Calculated properties

crystal; symmetry; system; functional; remark; activation energy for Ni-vacancy-mediated diffusion at equilibrium under Ni-rich conditions, referenced to the most stable site [eV]; equilibrium Ea for Ni-vacancy-assisted diffusion from the ground-state site, Al-rich [eV]
AlNi; Pm-3m; Ag impurity, rich limits set by the pure elements or spontaneous vacancies, ignoring other compounds; r2SCAN; "this method missed its lab check; this route is in doubt"; 4.99; 2.71